Simulation summary

revTPSS gives BaMgAg (space group P-6m2, #187) a near-Fermi-level density of states (DOS, window half-width ≈ 0.2 eV) of 0.700 states/eV per atom and an avg. Fermi velocity vF of 5.001 10⁵ m/s.
HSE06 gives La2CaAl (space group P4/mmm, #123) a near-Fermi-level density of states (DOS, window half-width ≈ 0.2 eV) of 1.006 states/eV per atom and an avg. Fermi velocity vF of 2.392 10⁵ m/s.
vdW-DF gives TaAg2In (space group P2/m) a near-Fermi-level density of states (DOS, window half-width ≈ 0.2 eV) of 0.604 states/eV per atom and an avg. Fermi velocity vF of 3.603 10⁵ m/s.
r2SCAN gives tetragonal TaNi3 ((001) in-plane biaxial strain of -3.6%) a near-Fermi-level density of states (DOS, window half-width ≈ 0.2 eV) of 0.371 states/eV per atom, an avg. Fermi velocity vF of 4.572 10⁵ m/s, an E_strain of 40.86 meV per atom and a mean in-plane stress (negative in compression) of -15.90 GPa.
r2SCAN-L gives AgGeSb (space group P63mc, #186) (at the lattice parameters of NaGeSb) a near-Fermi-level density of states (DOS, window half-width ≈ 0.2 eV) of 0.283 states/eV per atom.
PBEsol predicts that plumbic oxide (PbO2) (space group I41/amd, #141) has a near-Fermi-level density of states (DOS, window half-width ≈ 0.2 eV) of 0.526 states/eV per atom.
HSE12 predicts that Cu7Sn (space group Fm-3m) has a near-Fermi-level density of states (DOS, window half-width ≈ 0.2 eV) of 0.227 states/eV per atom.
revTPSS predicts that ZrMoN (space group P4/nmm, #129) (at 12 GPa) has a near-Fermi-level density of states (DOS, window half-width ≈ 0.2 eV) of 0.409 states/eV per atom.
rev-vdW-DF2 predicts that Ir2CuZn (space group P4mm, #99) has a near-Fermi-level density of states (DOS, window half-width ≈ 0.2 eV) of 0.766 states/eV per atom and an avg. Fermi velocity vF of 3.551 10⁵ m/s.
PBEsol gives TaWIr6 (space group P4/mmm, #123) a near-Fermi-level density of states (DOS, window half-width ≈ 0.2 eV) of 0.421 states/eV per atom, a VRH shear modulus G of 236.5 GPa, a Young's modulus (Voigt–Reuss–Hill average) of 584.5 GPa, a c11 of 704.3 GPa, a c12 of 155.2 GPa and a c13 of 243.9 GPa.
LDA predicts that Mn2OsSi (space group Pmmm, #47) ((100) in-plane biaxial strain of -1.2%) has a near-Fermi-level density of states (DOS, window half-width ≈ 0.2 eV) of 0.792 states/eV per atom, an avg. Fermi velocity vF of 2.201 10⁵ m/s, a degree of spin polarisation around EF of 61.42 % and a highest spin moment of any atom of 2.356 μ_B.
vdW-DF2 predicts that V3S2 (space group I4/mmm, #139) has a near-Fermi-level density of states (DOS, window half-width ≈ 0.2 eV) of 0.719 states/eV per atom.
rMS-RPBEl gives C49 TiSi2 (space group Cmcm) (+1.5% uniaxial strain along [001]) a near-Fermi-level density of states (DOS, window half-width ≈ 0.2 eV) of 0.260 states/eV per atom, an E_strain of 2.703 meV per atom and a uniaxial stress σ (positive in tension) of 4.082 GPa.
r2SCAN gives Zr2TaC3 (space group P-3m1, #164) a near-Fermi-level density of states (DOS, window half-width ≈ 0.2 eV) of 0.233 states/eV per atom.
HSE06 predicts that PdAg3 (space group I4/mmm, #139) has a near-Fermi-level density of states (DOS, window half-width ≈ 0.2 eV) of 0.226 states/eV per atom and an avg. Fermi velocity vF of 13.03 10⁵ m/s.
r2SCAN gives Nb2WCN2 (space group Amm2, #38) (applied [010]–[001] shear of +3%) a near-Fermi-level density of states (DOS, window half-width ≈ 0.2 eV) of 0.149 states/eV per atom, an E_strain of 6.085 meV per atom and a tangential stress of 6.090 GPa.